We ran PBE0-D3(BJ) on r2SCAN+rVV10 geometries on the reaction Zr-O + CH3OH → Zr-OCH3 + H-O of one molecule with one Zr-O bond in amorphous phase of ZrO₂ (at a 2.18 Å bond chosen for low product energy, attacked Zr: 6 O, leaving O: 4 Zr at 100°, 103° and 106° to the bond) (remark: not checked against measurements; a learned potential made the glass; other bonds change too; the search is unsure in glasses with a metal) and found that its relative energy ΔE of the reactant complex (free gas + empty glass = 0) is 0.38 eV. When the reaction Si-O + HCl → Si-Cl + H-O of one molecule with one Si-O bond in borosilicate glass with four B to 15 Si (modelled as Si30B8O72) (at one 1.62 Å bond picked for a low transition state, with the attacked Si bonded to 4 O, and the leaving O to 1 B and 1 Si at an angle of 136° to the bond) is calculated with r2SCAN+rVV10 (remark: not checked against measurements; the glass is a bond-switching model), the relative energy ΔE of the reactant complex (free gas + empty glass = 0) is -0.34 eV. We ran r2SCAN+rVV10 on the reaction La-O + NH3 → La-NH2 + H-O of one molecule with one La-O bond in amorphous phase of La₂Si₂O₇ (attack on the La of an LaO7 unit at one 2.36 Å bond chosen for a low saddle point, leaving O shared by 3 La at 109° and 110° to that bond) (remark: not checked against measurements; a learned potential made the glass; other bonds change too; the search is unsure in glasses with a metal) and found that its relative energy ΔE of the reactant complex (free gas + empty glass = 0) is -0.02 eV. We ran r2SCAN on r2SCAN+rVV10 geometries on the reaction Ge-Ge + H2 → Ge-H + H-Ge of one molecule with one Ge-Ge bond in amorphous phase of GeSe (at one 2.65 Å bond selected for low transition-state energy, attacked Ge coordinated by 2 Se and 2 Ge, leaving Ge by 2 Se and 2 Ge, its other bonds at 92°, 114° and 116° to the breaking bond) (remark: not checked against measurements; a learned potential made the glass) and found that its relative energy ΔE of the reactant complex (free gas + empty glass = 0) is 0.31 eV. When the reaction Al-O + NH3 → Al-NH2 + H-O of one molecule with one Al-O bond in amorphous Al2SiO5 (at one 1.72 Å bond picked for a low transition state and for a low product, with the attacked Al bonded to 4 O, and the leaving O to 2 Al at an angle of 169° to the bond) is calculated with r2SCAN+rVV10 (remark: not checked against measurements; a learned potential made the glass; other bonds change too; the search is unsure in glasses with a metal), the relative energy ΔE of the reactant complex (free gas + empty glass = 0) is -1.80 eV. We ran r2SCAN on r2SCAN+rVV10 geometries on the reaction Ti-O + H2 → Ti-H + H-O of one molecule with one Ti-O bond in amorphous phase of SrTiO₃ (local environment of one typical 1.99 Å bond: 5 O around the attacked Ti, 2 Ti and 2 Sr around the departing O, with angles of 86°, 97° and 101° to the bond at the latter) (remark: not checked against measurements; a learned potential made the glass; the search is unsure in glasses with a metal) and found that its relative energy ΔE of the reactant complex (free gas + empty glass = 0) is 0.62 eV. We ran r2SCAN on r2SCAN+rVV10 geometries on the reaction Zn-O + H2O → Zn-OH + H-O of one molecule with one Zn-O bond in amorphous ZnSnO3 (at one 2.06 Å bond picked as typical, with the attacked Zn bonded to 4 O, and the leaving O to 3 Zn and 1 Sn at angles of 86°, 109° and 118° to the bond) (remark: not checked against measurements; a learned potential made the glass; other bonds change too; the search is unsure in glasses with a metal) and found that its relative energy ΔE of the reactant complex (free gas + empty glass = 0) is 0.95 eV. When the reaction Si-C + H2S → Si-SH + H-C of one molecule with one Si-C bond in SiOCN (amorphous, 11 at% H, model formula Si₄₀O₄₀N₁₈C₁₀H₁₄) (one 1.88 Å bond chosen as representative, whose attacked Si has 2 O, 1 N and 1 C neighbours and whose leaving C has 4 Si neighbours at 105°, 111° and 122° to the bond) is calculated with PBE0-D3(BJ) on r2SCAN+rVV10 geometries (remark: not checked against measurements; the glass is a bond-switching model), the relative energy ΔE of the reactant complex (free gas + empty glass = 0) is -0.47 eV.